First-principles data

TiMo2 (space group I4/mmm); r²SCAN+D4; −ε′/ε″ (633 nm): 0.00; reflectance R at λ = 633 nm: 61 %; solar absorptivity of a planar surface: 36 %; luminous transmittance in daylight (10 nm film): 14 %
Ta₄N₅ (space group I4/m, #87); r²SCAN; −ε′/ε″ (633 nm): 0.05; reflectance R at λ = 633 nm: 68 %; luminous transmittance in daylight (10 nm film): 20 %
Pd₂CaGe₂ (space group I4/mmm, #139); r²SCAN; −ε′/ε″ (633 nm): 0.53; reflectance R at λ = 633 nm: 57 %; luminous transmittance in daylight (10 nm film): 47 %; polarised reflectance contrast ΔR at 633 nm: 25 points; principal plasma energy ratio ħω_p,mid/ħω_p,max: 0.91
NiZrP₈ (space group P-31c, #163); r²SCAN; −ε′/ε″ (633 nm): 0.00; reflectance R at λ = 633 nm: 37 %; luminous transmittance in daylight (10 nm film): 31 %; polarised reflectance contrast ΔR at 633 nm: 3 points; principal plasma energy ratio ħω_p,mid/ħω_p,max: 0.70; avg. imaginary dielectric constant from band-to-band transitions (800–2500 nm): 35.8
PtZrSi (space group Pnma, #62); r²SCAN; −ε′/ε″ (633 nm): 0.00; reflectance R at λ = 633 nm: 55 %; luminous transmittance in daylight (10 nm film): 22 %
Zr2Se3 (space group R-3m); r²SCAN+D4; −ε′/ε″ (633 nm): 0.25; reflectance R at λ = 633 nm: 35 %; solar absorptivity of a planar surface: 55 %
FeCoAlSi (space group F-43m); r²SCAN; −ε′/ε″ (633 nm): 0.00; reflectance R at λ = 633 nm: 49 %; principal plasma energy ratio ħω_p,mid/ħω_p,max: 0.79
pilsenite (Bi₄Te₃) (space group R-3m, #166); r²SCAN; −ε′/ε″ (633 nm): 0.37; reflectance R at λ = 633 nm: 75 %; luminous transmittance in daylight (10 nm film): 9 %
Rh₂Si (space group Pnma, #62); r²SCAN; −ε′/ε″ (633 nm): 0.15; reflectance R at λ = 633 nm: 58 %; luminous transmittance in daylight (10 nm film): 23 %; polarised reflectance contrast ΔR at 633 nm: 8 points; avg. imaginary dielectric constant from band-to-band transitions (800–2500 nm): 44.5; mean absorption cross section per unit volume of a small sphere in water at wavelengths from 700 to 1350 nm: 4.1 μm² per μm³
SrSb2SeF (space group C2/m); r²SCAN; −ε′/ε″ (633 nm): 0.46; reflectance R at λ = 633 nm: 55 %; luminous transmittance in daylight (10 nm film): 55 %
GaYI (space group P-3m1, #164); r²SCAN+rVV10; −ε′/ε″ (633 nm): 0.00; reflectance R at λ = 633 nm: 46 %; polarised reflectance contrast ΔR at 633 nm: 21 points; luminous transmittance in daylight (10 nm film): 37 %
KTlGe (space group P63/mmc); r²SCAN+rVV10; −ε′/ε″ (633 nm): 0.00; reflectance R at λ = 633 nm: 37 %; luminous transmittance in daylight (10 nm film): 29 %; polarised reflectance contrast ΔR at 633 nm: 32 points